First-principles data

- As substituting for Si at the Σ7 (321)[-111] symmetric tilt grain boundary in diamond-cubic Si, substituting for Si 0.9 Å from the boundary plane, charge +1, one solute atom per 1.66 nm²: r2SCAN (remark: not checked against measurements; no finite-size charge correction) segregation energy from a substitutional site in bulk Si (negative if bound) -0.15 eV